## transition structure for Co(SiH$_{2}$Cl)Cl$_{3}$ formation from CoCl$_{2}$ and SiH$_{2}$Cl$_{2}$ by gas-phase oxidative addition, sextet path
ωB97X-D3(BJ) results
length of the breaking Si–Cl bond: 2.09 Å
Mayer bond index of the breaking Si···Cl bond: 0.97
length of the forming Co–Si bond: 3.20 Å
forming-bond Co-Si Mayer BO: 0.23
length of the forming Co–Cl bond: 2.58 Å
forming-bond Co-Cl Mayer BO: 0.33